Pb2FeSbO6 (space group Fm-3m) was studied in PET-OMat-S (machine-learned potential) (remark: not the ground state), where its longitudinal acoustic velocity (polycrystalline average) equals 5.343 km/s, its vt (polycrystal) equals 2.916 km/s and its Debye characteristic temperature from elastic data equals 410.1 K.
LaB6 (space group Pm-3m) (with the lattice vectors of CaB6) was studied in PET-OMat-S (machine-learned potential), where its longitudinal acoustic velocity (polycrystalline average) equals 8.415 km/s, its vt (polycrystal) equals 5.080 km/s and its Debye characteristic temperature from elastic data equals 771.6 K. As measured, unstrained LaB6 (Pm-3m) has a Debye temperature of 468 K (from resistivity below 300 K, all phonon modes considered).